formula; symmetry; case; method; remark; result
tetragonal ZrSiO4; No. 141; oxygen–silicon divacancy (V_O–V_Si), charge -1, spin 1/2, about C1 symmetry, nucleus: Si with 4 O at 1.62 to 1.63 Å, 5.49 Å from the atom with the most spin; r2SCAN on HSE06 geometries; "this charge is never the stable one; the isotropic part lacks core polarization"; "²⁹Si isotropic hyperfine coupling constant -0.76 MHz; ²⁹Si anisotropic hyperfine parameter b (with A∥ = a + 2b) -0.20 MHz"
Rh(CH2CHCH2)(CO)2 on the Al-precovered (15.8 atoms nm⁻²), Al/Rh-terminated RhAl(110) surface; -; in-plane cell area 1.01 nm²; rev-vdW-DF2; "this method missed its lab check on clean surfaces; the surface itself rearranges; it binds differently on the clean surface"; change in E_ads with respect to the pristine surface (positive = less strongly bound) 0.93 eV
adsorbed SiH3F on ZrSi2(021) (axes c < a < b) with Si termination; -; -; optB88-vdW//rev-vdW-DF2; the same calculation in rev-vdW-DF2 missed its lab check; "adsorption energy (negative values indicate binding) -0.49 eV; formation energy relative to HF(g), SiH4(g) and H2(g) -1.66 eV"
AlN; -; Ga–Mg defect pair (Ga_Al–Mg_Al), charge 0, spin 1/2, about Cs symmetry, nucleus: Ga with 4 N at 1.92 to 1.96 Å, part of the defect, 1.96 Å from the atom with the most spin; HSE; -; "⁶⁹Ga quadrupole coupling constant 19.3 MHz; EFG asymmetry (V_xx − V_yy)/V_zz 0.48; spin density integrated over the atom's Voronoi cell -0.006 electrons; s-projected spin magnetization within the atom's PAW sphere -0.005 electrons; integrated p spin density inside the atomic PAW sphere -0.008 electrons; atomic d spin population ρ_d (PAW sphere) 0.009 electrons"